DFT results

hexagonal NaBeN in P63/mmc, No. 194 | DFT (r2SCAN) | crystallographic density Dx 2.57 g/cm^3 | ΔE vs. competing phases 74 meV per atom | cohesive energy (E_coh) 3.89 eV per atom
tetragonal CaLaPd6 in P4/mmm, No. 123, C_{i} | DFT (r2SCAN) | binding energy of an extra carbon atom to the host lattice 0.65 eV | relaxation volume Ω_rel of an interstitial carbon atom 4.6 Å³ | ΔM_tot of the cell on adding one C atom 0.00 Bohr magnetons
monoclinic dialuminum tritelluride (Al2Te3) in Cc, No. 9 | DFT (r2SCAN) | electronic contribution to the dielectric constant from r2SCAN 7.29
rhombohedral ordered HgTe0.8Se0.2 in R3m, No. 160 | r²SCAN+rVV10 | ΔHf -0.17 eV per atom
Ta49As6Se17 in P1 | r²SCAN+rVV10 | crystallographic density Dx 13.32 g/cm^3 | ΔE vs. competing phases 40 meV per atom | cohesive energy (E_coh) 7.04 eV per atom | total DOS at the Fermi energy 0.42 per eV per atom
(010)-oriented triclinic (NH4)6Tl3Mg8RuF27 surface in P1, No. 1 | DFT (r2SCAN) | E_surf 0.73 J/m²
hexagonal silicon(IV) oxide (SiO2) in P6/mmm, No. 191 | DFT (r2SCAN) | magnetic moment 0.00 μB/atom
RbBi3O5 in P21/c | DFT (r2SCAN) | shear modulus μ 15 GPa | Young's modulus (Y) 37 GPa
(110)-oriented orthorhombic Mg2CdZn2Se5 surface in Imm2, No. 44 | DFT (r2SCAN) | E_surf 0.63 J/m²
Ba4Y2Cu5FeO14 in Cmmm, interstitial O | DFT (r2SCAN) | binding energy of an extra oxygen atom to the host lattice 2.05 eV | relaxation volume Ω_rel of an interstitial oxygen atom 2.0 Å³ | ΔM_tot of the cell on adding one O atom 0.00 Bohr magnetons | magnitude of the relaxation volume of a single O interstitial 2.0 Å³
orthorhombic V2MoO8 in Cmm2, No. 35, neutral Va_{Mo} | r²SCAN+rVV10 | vacancy-induced Δμ_tot 0.00 Bohr magnetons
triclinic Rb32AcTi7O31F in P1, No. 1 | r²SCANh | atomic volume 21.9 A^3/atom
monoclinic Cs(H2S)(SeH) in Cm, No. 8 | G₀W₀@r²SCAN, before the exciton | calculated QP gap Eg (G₀W₀, no e–h interaction) 5.54 eV
hexagonal Zr2Ga in P63/mmc, No. 194 | DFT (r2SCAN) | magnetic moment 0.00 μB/atom
orthorhombic LiYH4 in Pban, No. 50 | DFT (r2SCAN) | magnetic moment 0.00 μB/atom
trigonal Ba2(BO3)I in P-3m1, No. 164 | r²SCAN+rVV10 | atomic volume 22.2 A^3/atom